Compound  Symmetry  System  lab value  Functional  Remark  Surface energy [J/m2]
AlCu  R-3m  (11-20) surface, 8.3 Å film  -  GGA-PBE  -  1.1
(1 1 0) Cu2ScZr surface  P4/mmm  4.5 Å thick film  -  MACE-MPA-0 (machine-learned potential)  -  1.3
(0 1 0) Li2NbO6Ta surface  Amm2  6.6 Å thick film  -  MACE-MPA-0 (machine-learned potential)  -  0.2
rutile MoO2  P42/mnm  (100) surface, 6.9 Å film  -  GGA-PBEsol  -  1.3
(11-20) AsGa3PSb surface  P3m1  8.1 Å thick film  -  PBEsol+D3  doubtful: it includes the strain energy of another functional's geometry  0.8
(0001) ilmenite-type magnesium metastannate surface  R-3  14.1 Å thick film  -  rigid-ion Morse (force field)  -  1.0
(1 0 0) Ge2MoSi2W surface  C2/m  8.1 Å thick film  -  PET-MAD-S 1.6 (machine-learned potential)  -  1.6
zirconium silicon sulfide (ZrSiS)  P4/nmm  (1 0 0) surface, 8.8 Å thick film  -  MS2  doubtful: it includes the strain energy of another functional's geometry  1.8
(0 1 0) Cu3Ni surface  C2/m  5.0 Å thick film  -  EAM (force field)  -  2.5
(1 0 0) ScSi2V surface  Pmn21  5.4 Å thick film  -  rSCAN  doubtful: it includes the strain energy of another functional's geometry  1.7
In2NP  P3m1  (11-20) surface, 5.7 Å film  -  PBE+D3(BJ)  doubtful: it includes the strain energy of another functional's geometry  0.8
(11-20) Ga2Y surface  P6/mmm  12.7 Å thick film  -  GGA-PBEsol  doubtful: it includes the strain energy of another functional's geometry  1.4
(1 1 0) AuInPdPt surface  Pmm2  4.8 Å thick film  -  GGA-PBE  -  0.9
(1 1 1) fcc palladium surface  -  9.1 Å thick film  Pd (fcc, Fm-3m): mean surface energy 2.1 J/m²  optB88-vdW  doubtful: it includes the strain energy of another functional's geometry  1.6
(11-20) AgIn surface  P-6m2  7.9 Å thick film  -  DFT-LDA  -  0.7
osmium disulfide (OsS2)  Pnnm  (1 0 0) surface, 18.0 Å thick film  -  DFT-LDA  doubtful: it includes the strain energy of another functional's geometry  2.5
(0 0 1) Al2Cu surface  C2/m  4.5 Å thick film  -  GGA-PBE  -  0.8
(1 0 0) orthorhombic dinickel silicide surface  -  9.8 Å thick film  -  GGA-PBE  doubtful: it includes the strain energy of another functional's geometry  1.8
(11-20) CdS4SeZn4 surface  R3m  5.9 Å thick film  -  GGA-PBEsol  doubtful: it includes the strain energy of another functional's geometry  0.5
Cd2HgSeTe2  Imm2  (010) surface, 6.9 Å film  -  PET-MAD-S 1.6+D3(BJ) (machine-learned potential)  -  0.4
(10-10) hexagonal close-packed ruthenium surface  -  4.7 Å thick film  -  GGA-PBE  -  2.8
(1 0 0) InNi2Sb surface  Pmn21  7.7 Å thick film  -  PET-OMat-S (machine-learned potential)  -  1.0
(10-10) CdSe3Zn2 surface  P63mc  3.5 Å thick film  -  MACE-MPA-0+D3(BJ) (machine-learned potential)  -  0.4
PdNiSi2  P21/m  (001) surface, 5.8 Å film  -  GGA-PBE  doubtful: it includes the strain energy of another functional's geometry  1.7